isolated system of one neutral cesium atom and one neutral platinum atom, lowest-energy electronic solution found, vs. two non-interacting atoms by scalar-relativistic Hartree-Fock (remark: not checked against measurements) → interaction energy (0.4 Å apart) 9007.5 eV, interaction energy (0.45 Å apart) 6294.3 eV, interaction energy (0.5 Å apart) 4557.7 eV, interaction energy (0.6 Å apart) 2552.0 eV, interaction energy (0.7 Å apart) 1481.7 eV, interaction energy (0.8 Å apart) 894.2 eV